Q: What does N12 give for In2PdLa6 in No. 189?
A: The near-Fermi-level density of states (DOS, window half-width ≈ 0.4 eV) is 1.524 states/eV per atom.

Task: estimate the DFT-LDA result for Ga2SbAs in Cmmm (remark: doubtful: it includes the strain energy of another functional's geometry).
Answer: formation enthalpy -0.11 eV/atom

Q: What does r2SCAN meta-GGA give for a (100) film of Ba3Al2GeSi (about 11 Å thick (on the ordered crystal's own axes), with Zn for the outermost Al)?
A: The near-Fermi-level density of states (DOS, window half-width ≈ 0.2 eV) is 0.675 states/eV per atom.

Task: estimate the DFT-LDA result for Al5TaTi4 in No. 10.
Answer: near-Fermi-level density of states (DOS, window half-width ≈ 0.4 eV) 0.809 states/eV per atom